Computed values

- NbAu2Co (P4/mmm, #123), in the unit cell of NbIr2Co: GGA-PBEsol mean distance to the nearest neighbour 2.679 Å, mean distance from the Au site to its 12 nearest neighbours 2.686 Å
- Co4PtAl5 (P4/mmm, #123), (001) plane strained biaxially by +1.6%, remaining dimensions unchanged: r2SCAN meta-GGA mean distance to the nearest neighbour 2.496 Å, shortest distance from Pt to its first shell of neighbours 2.697 Å, longest distance from Pt to its first shell of neighbours 2.849 Å
- La3AsS3 (P21/m), +1.6% uniaxial strain along [001], other dimensions held: HSE06 hybrid DFT mean distance to the nearest neighbour 2.865 Å, shortest distance from La to its first shell of neighbours 2.760 Å, longest distance from La to its first shell of neighbours 3.203 Å
- ScGeSbS4 (R3m, #160), in the unit cell of ScGeSbSe4: r2SCAN+rVV10 mean distance to the nearest neighbour 2.603 Å, mean distance from the S site to its first shell of neighbours 2.693 Å
- Ti4AuC2As (P-6m2), +4.5% uniaxial strain along [11-20], other dimensions held: r2SCAN meta-GGA mean distance to the nearest neighbour 2.291 Å, shortest distance from C to its first shell of neighbours 2.134 Å, longest distance from C to its first shell of neighbours 2.203 Å
- Mg4Zn3CdSe8 (C2, #5), +4.5% axial strain along [001] at fixed cross-section: HSE06 hybrid DFT mean distance to the nearest neighbour 2.537 Å, shortest distance from Se to its first shell of neighbours 2.487 Å, longest distance from Se to its first shell of neighbours 2.679 Å
- AgFeSnSe4 (Imma), +2% biaxial strain in the (001) plane, other dimensions held: GGA-PBEsol mean distance to the nearest neighbour 2.490 Å, shortest distance from Ag to its first shell of neighbours 2.627 Å, longest distance from Ag to its first shell of neighbours 2.631 Å
- LaCoSi2 (Cmcm, #63), in the unit cell of LaRhSi2: r2SCAN meta-GGA mean distance to the nearest neighbour 2.559 Å, mean distance from the Co site to its 5 nearest neighbours 2.403 Å
- PbGeAs2O8 (C2/m), on the lattice of BaGeAs2O8: r2SCAN meta-GGA mean distance to the nearest neighbour 1.791 Å, mean distance from the Pb site to its 10 nearest neighbours 2.910 Å
- SnSi2 (Pmna, #53), +3% axial strain along [010] at fixed cross-section: r2SCAN meta-GGA mean distance to the nearest neighbour 2.473 Å, shortest distance from Sn to its first shell of neighbours 2.630 Å, longest distance from Sn to its first shell of neighbours 2.858 Å
- YCuGa (C2/m, #12), in the unit cell of YAgGa: r2SCAN meta-GGA mean distance to the nearest neighbour 2.747 Å, mean distance from the Cu site to its 10 nearest neighbours 2.987 Å
- TaRu3 (I4/mmm, #139), in the unit cell of TaAl3: r2SCAN meta-GGA mean distance to the nearest neighbour 2.711 Å, mean distance from the Ru site to its 12 nearest neighbours 2.812 Å
- SnSe (Cmcm), on the lattice of PbSe: r2SCAN+rVV10 mean distance to the nearest neighbour 2.693 Å, mean distance from the Sn site to its 5 nearest neighbours 3.009 Å
- RbRhS2 (R3m, #160), in the unit cell of CsRhS2: r2SCAN meta-GGA mean distance to the nearest neighbour 2.664 Å, mean distance from the Rb site to its 16 nearest neighbours 3.697 Å
- Ni3Au2CuSn2 (Pm), +2.4% uniaxial strain along [100], other dimensions held: r2SCAN meta-GGA mean distance to the nearest neighbour 2.637 Å, shortest distance from Cu to its first shell of neighbours 2.622 Å, longest distance from Cu to its first shell of neighbours 3.012 Å
- TaNbMo8 (P4/m, #83), (100) plane strained biaxially by +1%, remaining dimensions unchanged: r2SCAN meta-GGA mean distance to the nearest neighbour 2.752 Å, shortest distance from Ta to its first shell of neighbours 2.787 Å, longest distance from Ta to its first shell of neighbours 2.800 Å
- hexaiodobenzene (C6I6), (001) plane strained biaxially by -2.25%, remaining dimensions unchanged: HSE06+D3 mean distance to the nearest neighbour 1.745 Å, shortest distance from I to its first shell of neighbours 2.087 Å, longest distance from I to its first shell of neighbours 2.092 Å
- WNbCN (P4/mmm), on the lattice of CrNbCN: GGA-PBEsol mean distance to the nearest neighbour 2.095 Å, mean distance from the W site to its 6 nearest neighbours 2.148 Å
- Li7TaO6 (R3, #146), strained +3% in shear between [11-20] and [1-100]: HSE06 hybrid DFT mean distance to the nearest neighbour 1.913 Å, shortest distance from Ta to its first shell of neighbours 1.976 Å, longest distance from Ta to its first shell of neighbours 2.028 Å
- HgSnSTe (P2/m), on the lattice of PbSnSTe: r2SCAN meta-GGA mean distance to the nearest neighbour 2.990 Å, mean distance from the Hg site to its 6 nearest neighbours 3.086 Å
- LaN (Fm-3m), on the lattice of ThN: r2SCAN meta-GGA mean distance to the nearest neighbour 2.585 Å, mean distance from the La site to its 6 nearest neighbours 2.585 Å
- TiTaFePt (F-43m, #216), in the unit cell of TiTaFeCo: r2SCAN meta-GGA mean distance to the nearest neighbour 2.619 Å, mean distance from the Pt site to its 8 nearest neighbours 2.619 Å
- Mo2Co3Si4 (Imm2), +3.6% biaxial strain in the (001) plane, other dimensions held: r2SCAN meta-GGA mean distance to the nearest neighbour 2.406 Å, shortest distance from Mo to its first shell of neighbours 2.408 Å, longest distance from Mo to its first shell of neighbours 2.441 Å
- Chevrel-phase Mo3Te4, (11-20) plane strained biaxially by +1.6%, remaining dimensions unchanged: r2SCAN meta-GGA mean distance to the nearest neighbour 2.720 Å, shortest distance from Te to its first shell of neighbours 2.737 Å, longest distance from Te to its first shell of neighbours 2.949 Å
- PbBiTe3 (P21/m, #11), in the unit cell of GeBiTe3: r2SCAN+rVV10 mean distance to the nearest neighbour 3.040 Å, mean distance from the Pb site to its 6 nearest neighbours 3.115 Å
- Nb2O5 (Pmma, #51), (001) plane strained biaxially by +2%, remaining dimensions unchanged: r2SCAN meta-GGA mean distance to the nearest neighbour 1.950 Å, shortest distance from O to its first shell of neighbours 1.912 Å, longest distance from O to its first shell of neighbours 2.149 Å
- T′-La2CuO4 (I4/mmm, #139), strained +1.2% in shear between [100] and [001]: r2SCAN meta-GGA mean distance to the nearest neighbour 2.208 Å, shortest distance from O to its first shell of neighbours 1.996 Å, longest distance from O to its first shell of neighbours 2.374 Å
- wolframite InTaO4 (P2/c), +1% biaxial strain in the (001) plane, other dimensions held: HSE06 hybrid DFT mean distance to the nearest neighbour 1.970 Å, shortest distance from O to its first shell of neighbours 1.898 Å, longest distance from O to its first shell of neighbours 2.150 Å
- Nb2Pd4InGa (Pmmm, #47), strained +6.75% in shear between [001] and [100]: r2SCAN meta-GGA mean distance to the nearest neighbour 2.683 Å, shortest distance from Nb to its first shell of neighbours 2.766 Å, longest distance from Nb to its first shell of neighbours 2.926 Å
- LaScAl2O6 (P4/mmm, #123), strained +2.25% in shear between [100] and [001]: r2SCAN meta-GGA mean distance to the nearest neighbour 1.995 Å, shortest distance from Sc to its first shell of neighbours 2.545 Å, longest distance from Sc to its first shell of neighbours 2.621 Å
- InAl2Sb3 (Imm2), +0.75% shear strain between [010] and [100]: r2SCAN meta-GGA mean distance to the nearest neighbour 2.697 Å, shortest distance from Sb to its first shell of neighbours 2.672 Å, longest distance from Sb to its first shell of neighbours 2.837 Å
- Sr3Zn6Sn3PbGe2 (Fmm2, #42), in the unit cell of Sr3Zn6Ga3PbGe2: r2SCAN meta-GGA mean distance to the nearest neighbour 2.686 Å, mean distance from the Sn site to its 5 nearest neighbours 2.651 Å